Simulation summary

compound; symmetry; case; theory; remark; result; measured
Au2PSe4; No. 121; constrained to the Cu2PSe4 lattice; GGA-PBEsol; -; density of states within about 0.2 eV of the Fermi level 0.566 states/eV per atom; -
AuZr4Hf; No. 123; -; SevenNet-0 (machine-learned potential); doubtful: it relaxed to a cell whose proportions differ from the given one's by over 8%; volume 22.0 Å³ per atom; -
ScHfB4; No. 191; superlattice period 1 + 1; r2SCAN+rVV10; -; formation energy -1.02 eV per atom; -
Co3Ni; No. 47; -; GGA-PBEsol; -; computed band gap 0.00 eV; -
BiSb3O8; C2; +3% biaxial strain in the (001) plane; r²SCAN; -; "lowest optical phonon at the zone centre (negative if imaginary) 50.81 cm⁻¹; mean electronic relative permittivity 4.926; long-wavelength refractive index (mean over directions) 2.220"; -
Ga3PtLa; No. 107; -; GGA-PBEsol; -; resistivity at 300 K 28.4 μΩ cm; -
Sn2Si; No. 12; -; PET-MAD-S 1.6 (machine-learned potential); -; volume 29.5 Å³ per atom; -
Au2TaMg; No. 47; -; r²SCAN; -; "transverse speed of sound in a polycrystal 1.879 km/s; elastic Debye temperature 242.5 K"; -
HfGeO4; No. 141; constrained to the HfSiO4 lattice; HSE; -; computed smallest direct gap 6.993 eV; -
CsZnAs; C2/m; at 1 GPa; GGA-PBEsol; without LO-TO splitting; highest zone-center phonon frequency 272 cm⁻¹; -
Sn2VTa; No. 44; -; r²SCAN; -; mean distance from Ta to its 10 nearest neighbours 2.838 Å; -
AgCu2Au3; No. 12; -; GGA-PBEsol; doubtful; lattice constant b 3.899 Å; -
Sr4GeSe5; No. 79; constrained to the Ca4GeSe5 lattice; GGA-PBEsol; without LO-TO splitting; highest zone-center phonon frequency 210 cm⁻¹; -
AlGa3P3N; No. 25; -; GFN1-xTB (tight binding); -; volume 19.6 Å³ per atom; -
YNiCuZn; R3m; -; DFT-LDA; -; volume 15.9 Å³ per atom; -
Al4P2AsSb; No. 82; -; DFT-LDA; -; hole mass (harmonic mean over directions) 0.274 m_e; -
α-Ca; -; uniaxially strained by +3% along [111], zero transverse strain; GGA-PBEsol; -; resistivity at 300 K 9.5 μΩ cm; unstrained Ca (Fm-3m): resistivity 3.42 μΩ cm (298 K)
BiSr2F2; No. 139; -; GGA-PBEsol; -; volume 23.2 Å³ per atom; -
Mo4Cr; No. 166; -; AM05; -; density of states within about 0.2 eV of the Fermi level 0.675 states/eV per atom; -
Ga2TeS; No. 164; [1-100]–[0001] shear strain: +6.75%; DFT-LDA; without LO-TO splitting; highest zone-center phonon frequency 319 cm⁻¹; -
Ti2CO; R3m; -; OFR2; -; volume 10.0 Å³ per atom; -
ZnMgTe2; No. 115; under biaxial strain of -0.75% in the (001) plane; r²SCAN; -; static dielectric constant 8.8; -
AgBSe2; No. 122; -; HSE; -; computed band gap 2.66 eV; -
gamma''-Ni3Nb; -; +2% [001] uniaxial strain; GGA-PBEsol; without LO-TO splitting; highest zone-center phonon frequency 248 cm⁻¹; -